First-principles data

Crystal, Space group, System, Theory, Result
hexagonal Ga2Zn2O5, P6_3/mmc, -, HSE06, calculated min. direct gap 3.04 eV; calculated E_g (with SOC) 3.03 eV
tetragonal ZnMg4O5, I4/mmm, -, "HSE06 with spin-orbit coupling where it matters, at 300 K", conduction-band DOS effective mass from HSE06 0.37 m_e
Fe2Pd6Cu, P-31m, -, r²SCAN, largest atomic magnetic moment 3.41 Bohr magnetons; J_s 0.76 T; spin polarization ratio at the Fermi energy (absolute value) 64 %; energy of the lowest non-ferromagnetic order relative to the ferromagnetic state 32.6 meV per magnetic atom
orthorhombic MnYGe, Pnma, (101) facet, r²SCAN, r²SCAN ΔE_ads(H) -1.09 eV; r²SCAN ΔE_ads(N) -2.34 eV; r2SCAN adsorption energy of H relative to that of N 1.25 eV
trigonal Zr6CN, P-31c, (0001) facet, r²SCAN, surface energy per unit area 2.03 J m-2
monoclinic NbTlO3, P2_1/c, -, HSE06, calculated min. direct gap 3.30 eV; calculated E_g (with SOC) 3.10 eV
cubic Ca3SrSe4, Pm-3m, -, r²SCAN+rVV10, ΔH_f -2.33 eV atom⁻¹
monoclinic Hf8ON2, C2/m, -, r²SCAN, volume 16.7 Å^3/atom
trigonal IrKS2, P-3m1, -, r²SCAN, calculated energy band gap 1.58 eV
monoclinic Sc8ZnMg3Se16, P2/m, -, r²SCAN+rVV10, K_0 59 GPa
orthorhombic Cr7Mg5O16, C222_1, -, r²SCAN+U, G-modulus 79 GPa; elastic modulus 208 GPa
orthorhombic ScGe2, Cmcm, (111) facet, r²SCAN, work function φ 4.14 eV